Calculated properties

NaB3C2N2 (Pm); r2SCAN+rVV10; magnetization M 0.00 μB per atom
As2TeSe2 (C2/m), (401) surface; r2SCAN+rVV10; E_surf 0.22 J/m2
La3PbC (Pm-3m), (110) surface; r2SCAN+rVV10 (remark: perhaps lowered by a distortion); E_surf 0.99 J/m2
YHf2N3 (P-3m1); r2SCAN meta-GGA; heat of formation -1.94 eV/atom
Heusler Pd2TiSn (Fm-3m), (110) surface; r2SCAN meta-GGA; E_surf 1.35 J/m2
Bi8In3IrTa3SbO28 (P1), (01-1) surface; r2SCAN meta-GGA; E_surf 0.84 J/m2
Ca4BiI5 (C2/m); r2SCAN meta-GGA; r2SCAN electronic dielectric constant 4.51
SiSe (Cmcm); vdW-DF-cx; magnetization M 0.00 μB per atom
PdGaF7 (P21/c), (100) surface; r2SCAN+rVV10; semilocal IP 10.18 eV; electron affinity (semilocal DFT) 9.39 eV
CuBe (Pm-3m); r2SCAN meta-GGA; average energy of a set of vacancies 1.02 eV
Ga2GeTe2 (P-3m1); r2SCAN+rVV10; calculated density 5.40 g/cm^3; energy above the convex hull of competing phases 3 meV/atom; E_coh per atom 3.36 eV/atom
Ti5AlGeSi8 (I41/a); r2SCAN meta-GGA; magnetization M 0.00 μB per atom
ScMg2 (P-3m1), compare: mixture; RPBE against the same mixture; ΔE_RPBE vs. competing-phase mixture 32 meV/atom
Y3Ta7O22 (P321); HSE06 hybrid DFT; computed bandgap energy 4.39 eV
NaDyTe2 (R-3m), H_i; r2SCAN+rVV10, against HSE06's band edges (remark: 4f levels left out); donor ionisation energy (EC − ED) 1.13 eV; energy of the defect's acceptor level (E_VBM = 0) 0.64 eV; depth ΔE of the deepest defect level from the closer of Ec and Ev 0.64 eV
SnGe4Si5 (I-4), (110) surface; r2SCAN meta-GGA; E_surf 1.22 J/m2
BaSrAlNbO6 (F-43m), F_i; r2SCAN, against HSE06's band edges; donor ionisation energy (EC − ED) 2.14 eV; energy of the defect's acceptor level (E_VBM = 0) 2.35 eV; depth ΔE of the deepest defect level from the closer of Ec and Ev 2.14 eV
Li3Y7Ge2S8 (P1); r2SCAN meta-GGA; cell volume per atom 22.1 Å³/atom
Ag2CdSiTe2Se2 (C2), v_Te^{0}, tellurium chemical potential at its upper limit; r2SCAN+rVV10; E_form 1.82 eV
Ca2NiSi3 (Pmmn), (001) surface, ISPIN = 1; DFT (PBEsol); E_surf 0.54 J/m2
BaFe(SO4)2 (P-1); r2SCANh; r2SCANh band gap 3.00 eV; Eg,dir − Eg (r2SCANh) 0.00 eV
Ni9Pt (P2/m); r2SCAN meta-GGA (remark: the magnetic order is undecided); max. atomic moment 0.92 Bohr magnetons; saturation magnetisation μ_0M_s 0.74 T; absolute DOS spin polarization at EF 73 %; FM stabilisation energy against the most favourable competing order 0.0 meV per magnetic atom
BaSr2In6O12 (P-6); HSE06 hybrid DFT; computed bandgap energy 3.46 eV
Sr3SnF2 (Cmcm); r2SCAN+rVV10; heat of formation -2.51 eV/atom